Calculated properties

Cu14AuGa (Amm2, #38) | r2SCAN | ΔE_f: -0.01 eV/atom
Au2TlP (I-42d, #122) | r2SCAN+rVV10 | ΔE_f: -0.01 eV/atom